First-principles data

[r²SCAN] ordered Hf₀.₅Zr₀.₅O₂ (I4₁/a, no. 88), neutral hafnium interstitial, supercell of 24 atoms: largest shift of a host atom = 0.227 Å
[GGA-PBEsol] CV2 (P-3m1), neutral H interstitial, under +2.25% of biaxial strain in the (0001) plane, 27-atom cell: largest shift of a host atom = 0.056 Å
[GGA-PBE] tetragonal yttrium oxide chloride, neutral hydrogen interstitial, supercell of 24 atoms: largest shift of a host atom = 0.281 Å
[PBE+D3(BJ)] SnSTe (P3m1), neutral H interstitial, 24-atom cell: largest shift of a host atom = 0.171 Å
[GGA-PBE] ordered Si₀.₁₂₅Ge₀.₈₇₅ (P4̄3m, no. 215), neutral hydrogen interstitial, supercell of 64 atoms: largest shift of a host atom = 0.482 Å
[GGA-PBEsol] InGaAl₂O₆ (R3, no. 146), neutral oxygen interstitial, supercell of 40 atoms: largest shift of a host atom = 0.688 Å
[GGA-PBEsol] InB₂P₂As (I4̄m2, no. 119), neutral lithium interstitial, supercell of 30 atoms: largest shift of a host atom = 0.151 Å
[GGA-PBEsol] indium mononitride (F4̄3m, no. 216), neutral indium interstitial, supercell of 32 atoms: largest shift of a host atom = 0.670 Å
[GGA-PBEsol] LaMg₄Si₃ (P4/mmm, no. 123), neutral hydrogen interstitial, supercell of 32 atoms: largest shift of a host atom = 0.235 Å
[GGA-PBEsol] germanium (P3̄m1, no. 164), neutral hydrogen interstitial, supercell of 36 atoms: largest shift of a host atom = 0.454 Å
[r²SCAN] Hf₆C₅ (C2/m, no. 12), neutral hydrogen interstitial, supercell of 33 atoms: largest shift of a host atom = 0.024 Å
[GGA-PBEsol] MgSc (R3̄m, no. 166), neutral magnesium interstitial, supercell of 32 atoms: largest shift of a host atom = 0.687 Å
[LDA] La₃Si₃Sb (P6̄m2, no. 187), neutral carbon interstitial, supercell of 28 atoms: largest shift of a host atom = 0.622 Å
[GGA-PBE] tetragonal tungsten silicide (I4/mmm, no. 139), neutral oxygen interstitial, -2.4% biaxial strain in the (001) plane, 27-atom supercell: largest shift of a host atom = 0.238 Å
[PBE+D3(BJ)] trigonal elemental selenium (P3₂21, no. 154), neutral copper interstitial, supercell of 27 atoms: largest shift of a host atom = 0.789 Å
[PBE+D3(BJ)] indium(II) sulfide (C2/m, no. 12), neutral sulfur interstitial, +1% biaxial strain in the (001) plane, 36-atom supercell: largest shift of a host atom = 0.812 Å